Calculated properties

formula, space group, case, method, remark, work function Φ [eV]
Hf6CuTe2(10-10) surface, P-62m, 6.5-Å-thick slab, r²SCAN, -, 3.7
SrNbIr, P4/nmm, "(100) surface, 9.1 Å film", LDA, -, 2.6
Ta2VFe(110) surface, P4/mmm, 8.7-Å-thick slab, MGGAC, doubtful, 4.7
ordered Zr0.5Ti0.5SeTe, -, "P incorporated on the Te sublattice (site 4 of 4) in a sheet, 1 out of 12", PBEsol, -, 5.2
YPd2Sn2(100) surface, P4/nmm, 4.4-Å-thick slab, SG4, -, 3.9
AlB2-type MgB2, P6/mmm, "(10-11) surface, 12.7 Å film", HSEsol, -, 3.5
SrRhPdP2, I-4m2, "(100) surface, 8.3 Å film", OFR2, -, 3.6
Ag5Zn2Ga4, C2/m, "(100) surface, 9.2 Å film", BEEF-vdW, -, 4.6
Mg2ScZn(110) surface, P4mm, 4.4-Å-thick slab, PBEsol, -, 3.5
BaAg2In2(100) surface, P4/nmm, 4.8-Å-thick slab, PBEsol, "doubtful: the cells may differ in a second way, such as a distortion that only some of them made, so their differences needn't come from the stated change", 3.5
SrIrPdGa2(100) surface, P4/nmm, 4.3-Å-thick slab, PBEsol, -, 3.0
AgAuSn(110) surface, F-43m, 13.6-Å-thick slab, PBEsol, -, 4.5
LaRhP(110) surface, I41md, 5.8-Å-thick slab, r²SCAN, -, 3.3
Au2Cu(010) surface, Pnma, 4.0-Å-thick slab, WC, -, 5.0
Pd5Cu4, I4/mmm, "(110) surface, 17.0 Å film", HSE06, -, 4.9
NbCoCuIn, F-43m, "(110) surface, 6.5 Å film", r2SCAN+rVV10, -, 4.6
Ti6C5, -, "slab model of the (110) surface, ≈9 Å thick, Ti → Nb substitution at the outermost Ti sites", r²SCAN, doubtful, 3.0
FeZn, P4/mmm, "(110) surface, 10.7 Å film", r2SCAN+rVV10, -, 4.4
Ca5Ag4Zn, P4/mmm, "(101) surface, 14.3 Å film", r2SCAN+rVV10, -, 3.3
LaRhSi2(001) surface, Cmcm, 8.4-Å-thick slab, HSE12s+SOC, -, 3.9
Ge4C, R-3m, "(11-20) surface, 5.6 Å film", HSE06, -, 4.6
Rh6CoPt2(100) surface, C2/m, 5.4-Å-thick slab, r²SCAN, -, 4.7
CaIrP(110) surface, I41md, 11.7-Å-thick slab, vdW-DF-C09, -, 3.2
AgSnMnTe3, P21/m, "(001) surface, 9.3 Å film", r²SCAN, -, 4.9